| Formula | Case | Method | Energy relative to the unstrained cell [meV/atom] | Uniaxial stress, positive in tension [GPa] |
|---|---|---|---|---|
| sphalerite-type CdSe | ε_[110] = +2%, uniaxial | MACE-MPA-0+D3(BJ) (machine-learned potential) | 1.063 | 0.583 |